DFT results

When tetragonal SrAg2Ga2 (P4/nmm) is calculated with r2SCAN, the formation energy per atom is -0.31 eV per atom.
We ran r2SCAN on orthorhombic LaYPtAu (Amm2) and found that its formation energy per atom is -1.09 eV per atom.
When cubic Zr3Pd3Bi4 (I-43d) is calculated with r2SCAN, the formation energy per atom is -0.49 eV per atom.
When hexagonal Pd5Al (P-62m) is calculated with r2SCAN, the formation energy per atom is -0.42 eV per atom.
We ran r2SCAN on monoclinic Sc6GeTe5 (C2/m) and found that its formation energy per atom is -1.29 eV per atom.
When tetragonal MgCo2RhC (P4/mmm) is calculated with r2SCAN, the formation energy per atom is -0.09 eV per atom.
When hexagonal TmPtIn (P-62m) is calculated with r2SCAN, the formation energy per atom is -1.14 eV per atom.
When Ag2Zn (P-3m1) is calculated with r2SCAN, the formation energy per atom is -0.01 eV per atom.
We ran r²SCAN+rVV10 on orthorhombic RbNiThS3 (Cmcm) and found that its formation energy per atom is -1.62 eV per atom.
We ran r2SCAN on orthorhombic YSc2Zn2 (Cmcm) and found that its formation energy per atom is -0.29 eV per atom.
We ran r2SCAN on Pd6PtSi (R-3) and found that its formation energy per atom is -0.24 eV per atom.
When orthorhombic RhPt5Cu2 (Pbam) is calculated with r2SCAN, the formation energy per atom is -0.11 eV per atom.
When PuAlB4 (Pbam) is calculated with r2SCAN, the formation energy per atom is -0.48 eV per atom.
When orthorhombic BaIrZn3 (Imma) is calculated with r2SCAN, the formation energy per atom is -0.41 eV per atom.
When tetragonal InPO3 (P-421c) is calculated with r²SCAN+rVV10, the formation energy per atom is -1.93 eV per atom.
When ZrPdCu2 (Cmcm) is calculated with r2SCAN, the formation energy per atom is -0.37 eV per atom.